SrTiO2Se (P4mm) by PBEsol+U => calculated largest energy gap near the Fermi level 1.149 eV, calculated gap between the highest occupied and lowest unoccupied levels 1.149 eV